[r²SCAN] FeCo2 (P-3m1): states at the Fermi level per eV per atom of its element (Fe 3d) = 0.58, states at the Fermi level per eV per atom of its element (Co 3d) = 0.78